Calculated properties

With TASK, we obtain for a regular C-C bond with added F near the interface of SiO2 on the polar faces of 4H-SiC (model 4) (at a depth of 1.1 Å in 4H-SiC, measured from interface 1 between its Si face (0001) and SiO₂) (remark: one site in one model; a metastable level in HSE06; the passivant doesn't stay bonded at the defect; the defect moves or rebonds away from this site; the same calculation in HSE06 missed its lab check) a transition level above valence band of 4H-SiC (+1/0) of 1.21 eV and a transition level above valence band of 4H-SiC (0/-1) of 0.90 eV.